DFT results

amorphous SiO2 of low density, one H2 molecule, at one cell's lowest site, centred 3.05 Å from the nearest atom of the undisturbed glass, closest contact H to O 2.75 Å, at rest
functional: r²SCAN+rVV10
remark: the glass is a bond-switching model
Bader charge of the molecule: 0.01 e
bond length in the molecule: 0.746 Å
largest displacement of an atom of the glass: 0.02 Å
strain energy of the glass: 0.00 eV

bond-breaking step that turns adsorbed SiHCl2 into adsorbed SiCl2 plus hydrogen adatom on Co/Si-terminated CoSi2(110)
functional: rev-vdW-DF2
remark: this method missed its lab check
activation barrier from the adsorbed reactant: 0.06 eV

N on O's site with added F near the interface of amorphous SiO2 on amorphous InGaZnO4 (model 2), 6.4 Å into the amorphous InGaZnO4 from interface 1
functional: HSE06
remark: one site in one model; this method missed its lab check
isotropic N-14 hyperfine coupling of the atom with the most spin (charge state +1): 37.1 MHz

S substituting for Sc at the coincidence interface of Al3Sc(111) with Ru(0001), substituting on the most compressed Sc site, one solute atom per 0.87 nm², matched at 3:13 surface cells, rotated by 16.1°, Ru strained by 2.7% and 2.7%
functional: r²SCAN
remark: not checked against measurements; an idealized interface, with no sites tried inside the Ru
segregation energy from a substitutional site in bulk Al3Sc (negative if bound): -1.33 eV